Calculated properties

We ran GGA-PBE on In3As2Sb [F222] and found that its calculated band gap is 0.00 eV.

When the (001) facet of indium monoselenide [Pnnm] (film thickness 10.3 Å) is calculated with HSE06@PBE (remark: doubtful), the calculated band gap is 1.18 eV. Experiment gives bulk InSe (phase not stated) a band gap of 1.26 eV (direct).

When the (110) surface of cubic K3Sb [Fm-3m] (8.9 Å film) is calculated with HSE06@PBE, the calculated band gap is 0.64 eV. In experiments on K3Sb (cubic, Fm-3m), the band gap is 1.4 eV (p-type).

We ran LDA on chromium monosilicide [P63/mmc] and found that its calculated band gap is 0.00 eV. Measurements on CrSi (P213) find a band gap of 0 eV (metallic, no gap).